Calculated properties

Task: estimate the transition-state theory on rev-vdW-DF2//r2SCAN+rVV10 result for the reaction [C6H12BO2]* + MoCl5 → Cl* + [C6H12BO2]MoCl4* at a full inhibitor layer of pinacolborane (bound by HBpin → BC6H12O2* + ½ H2; 2.6 per nm²) on bare Mo(110) (1.54 nm² cell, gas at 10 Pa) (remark: not checked against measurements; each molecule is taken to wait as the bound ion; from a constrained structure, not a true saddle; the adsorbed precursor is ionized, so this holds only at about one per cell; with estimated vibrations).
Answer: log10 of the rate constant of the reaction from the adsorbed state in s⁻¹ (400 °C) -15.9

Task: estimate the transition-state theory on HSE06-D3(BJ)//r2SCAN+rVV10 result for the reaction [C4H12NSi]* + Ru(acac)2(CO)2 → [C4H12NSi]Ru(acac)2(CO)* + CO (Ru(acac)2(CO)2 = bis(acetylacetonato)dicarbonylruthenium) at a full inhibitor layer of bis(dimethylamino)dimethylsilane (bound by SiMe2(NMe2)2 + H* → SiC4H12N* + C2H7N; 0.7 per nm²) on methylated amorphous SiO2 with 2.8 Si-CH3/nm² and 1.4 OH/nm² (model of SiOCH) (10 Pa gas pressure, 1.45 nm² cell) (remark: not checked against measurements; one patch of a glass that a learned potential made; the slab may have a lower form; with estimated vibrations).
Answer: log10 of the rate constant of the reaction from the adsorbed state in s⁻¹ (250 °C) -10.6

Task: estimate the transition-state theory on optB88-vdW//r2SCAN+rVV10 result for the reaction BuNH2 → C4H10N* + H* (by N-H scission; BuNH2 = butylamine) on clean W(110) surface (10 Pa gas pressure, 1.13 nm² cell) (remark: r2SCAN+rVV10 missed its lab check on sticking probabilities; with estimated vibrations).
Answer: log10 of the rate constant of the reaction from the adsorbed state in s⁻¹ (250 °C) 4.6

Q: What does transition-state theory on ωB97M-V//r2SCAN+rVV10 give for the reaction RuCpEt(CO)2 → Ru(C5H5)Et(CO)* + CO (RuCpEt(CO)2 = dicarbonyl(cyclopentadienyl)(ethyl)ruthenium) on OH-terminated amorphous Al2O3 (7.2 OH nm⁻²) (10 Pa gas pressure, 1.11 nm² cell) (remark: r2SCAN+rVV10 missed its lab check on sticking probabilities; includes a surface proton's move; one patch of a glass that a learned potential made; the slab has a lower form; with estimated vibrations)?
A: The log10 of the rate constant of the reaction from the adsorbed state in s⁻¹ (250 °C) is -5.9.

Q: What does transition-state theory on optB88-vdW//r2SCAN+rVV10 give for the reaction PH2(tBu) → PH(tBu)* + H* (PH2(tBu) = (tert-butyl)phosphine) on OH-terminated amorphous HfO2 (6.7 OH nm⁻²) (10 Pa gas pressure, 1.19 nm² cell) (remark: r2SCAN+rVV10 missed its lab check on sticking probabilities; from a constrained structure, not a true saddle; one patch of a glass that a learned potential made; with estimated vibrations)?
A: The log10 of the rate constant of the reaction from the adsorbed state in s⁻¹ (250 °C) is -6.8.

Task: estimate the transition-state theory on rev-vdW-DF2//r2SCAN+rVV10 result for the reaction O-H* + Ru(EtCp)2 → O-Ru(EtCp)* + EtCpH (Ru(EtCp)2 = bis(ethylcyclopentadienyl)ruthenium) at a full inhibitor layer of bis(dimethylamino)dimethylsilane (bound by SiMe2(NMe2)2 + H* → SiC4H12N* + C2H7N; 2.3 per nm²) on hydroxylated (-111) surface of monoclinic ZrO2, with 4.5 bridging OH groups per nm² (10 Pa gas pressure, 1.33 nm² cell) (remark: not checked against measurements; from a constrained structure, not a true saddle; the reference layer relaxed to a lower form; with estimated vibrations).
Answer: log10 of the rate constant of the reaction from the adsorbed state in s⁻¹ (250 °C) -53.6

Task: estimate the transition-state theory on optB88-vdW//r2SCAN+rVV10 result for the reaction [C2H3O2]* + Ti(NMe2)4 → NMe2* + [C2H3O2]Ti(NMe2)3* (Ti(NMe2)4 = tetrakis(dimethylamido)titanium) at a full inhibitor layer of acetic acid (bound by AcOH → C2H3O2* + ½ H2; 7.6 per nm²), less one molecule per cell, on clean Ru(0001) surface (10 Pa gas pressure, 1.57 nm² cell) (remark: not checked against measurements; with estimated vibrations).
Answer: log10 of the rate constant of the reaction from the adsorbed state in s⁻¹ (250 °C) -14.4

Task: estimate the transition-state theory on HSE06-D3(BJ)//r2SCAN+rVV10 result for the reaction N-[C6H12BO2]* + MoCl5 → N-MoCl4* + [C6H12BO2]Cl at a full inhibitor layer of pinacolborane (bound by HBpin + H* → BC6H12O2* + H2; 1.7 per nm²) on amorphous Si3N4, surface groups: 4.3 NH2/nm² + 4.3 NH/nm² (10 Pa gas pressure, 1.16 nm² cell) (remark: not checked against measurements; its edge-sharing tetrahedra may be unusually reactive; its electronic state is in doubt; one patch of a glass that a learned potential made; the slab has a lower form; with estimated vibrations).
Answer: log10 of the rate constant of the reaction from the adsorbed state in s⁻¹ (400 °C) -2.9

Task: estimate the transition-state theory on rev-vdW-DF2//r2SCAN+rVV10 result for the reaction Hf(NEtMe)4 → Hf(NEtMe)3* + NEtMe* (with further changes of bonds; Hf(NEtMe)4 = tetrakis(ethylmethylamido)hafnium) on bare C54 TiSi2(001) surface (10 Pa gas pressure, 1.57 nm² cell) (remark: this method missed its lab check on sticking probabilities; includes a rearrangement of the surface; its electronic state is in doubt; other bonds change too; the saddle may be that of another motion; the slab has a lower form).
Answer: log10 of the rate constant of the reaction from the adsorbed state in s⁻¹ (250 °C) 9.7

Task: estimate the transition-state theory on optB88-vdW//r2SCAN+rVV10 result for the reaction HfCp2Me2 → Hf(C5H5)2Me* + Me* (HfCp2Me2 = bis(cyclopentadienyl)dimethylhafnium) on clean TiN(100) surface (10 Pa gas pressure, 1.16 nm² cell) (remark: r2SCAN+rVV10 missed its lab check on sticking probabilities).
Answer: log10 of the rate constant of the reaction from the adsorbed state in s⁻¹ (250 °C) 2.5